First-principles data

According to LAK, a sheet of HfTiAs2Br2 (remark: doubtful) has an E<sub>vac</sub> − E<sub>CBM</sub> of 3.73 eV.
At the HSE06 hybrid DFT level, a sheet of HfSnS4 shows an E<sub>vac</sub> − E<sub>CBM</sub> of 6.05 eV.
At the HSE06 hybrid DFT level, a nanosheet of InBi<sub>2</sub>SbTe<sub>6</sub> (remark: doubtful) shows an E<sub>vac</sub> − E<sub>CBM</sub> of 4.65 eV.
At the GGA-PBEsol level, a nanosheet of ordered Sb<sub>2</sub>S<sub>1.5</sub>Se<sub>0.5</sub>Te (+4% uniaxial strain along a shortest lattice vector, other dimensions held) (remark: doubtful) shows an E<sub>vac</sub> − E<sub>CBM</sub> of 4.90 eV.
At the GGA-PBEsol level, a sheet of In3GaS4 (remark: doubtful) shows an E<sub>vac</sub> − E<sub>CBM</sub> of 4.52 eV.
At the GGA-PBEsol level, a nanosheet of BiSbTe<sub>3</sub> (-0.75% biaxial strain in its plane) shows an E<sub>vac</sub> − E<sub>CBM</sub> of 4.28 eV.
At the GGA-PBE level, a nanosheet of InTe (indium monotelluride) (-1% biaxial strain in its plane) shows an E<sub>vac</sub> − E<sub>CBM</sub> of 3.91 eV.
According to DFT-LDA, a nanosheet of GeSSe (remark: doubtful) has an E<sub>vac</sub> − E<sub>CBM</sub> of 5.95 eV.
According to GGA-PBE, a nanosheet of Bi<sub>2</sub>Te<sub>3</sub> (bismuth telluride) has an E<sub>vac</sub> − E<sub>CBM</sub> of 4.50 eV.
According to GGA-PBE, a nanosheet of Sb<sub>2</sub>Se<sub>2</sub>Te (-1.5% biaxial strain in its plane) (remark: doubtful) has an E<sub>vac</sub> − E<sub>CBM</sub> of 4.60 eV.
According to r2SCAN meta-GGA, a nanosheet of InGe<sub>2</sub>SbS<sub>5</sub> (remark: doubtful) has an E<sub>vac</sub> − E<sub>CBM</sub> of 5.23 eV.
According to GGA-PBE, a nanosheet of LuYCl<sub>6</sub> (+0.75% biaxial strain in its plane) has an E<sub>vac</sub> − E<sub>CBM</sub> of 3.14 eV.